crystal, system, method, remark, "E_slab+ads − E_slab − E_ads,free [eV]"
EtCOOH adsorbed on α-cristobalite SiO2(101) with 2.4 OSiMe3 and 2.4 OH per nm², "coverage 0.61 per nm², intact", RPBE-D3//r2SCAN+rVV10, "not checked against measurements; distant slab atoms move, so it may depend on the cell's size; one of several forms of this termination; at best metastable, as a reacted form is lower in r2SCAN+rVV10", -0.69
"BiPh3 adsorbed on hydroxylated α-Al2O3(0001), with 15.3 bridging OH per nm²", associative (non-dissociative) adsorption at 0.73 nm⁻², ωB97M-V//r2SCAN+rVV10, not checked against measurements, -1.25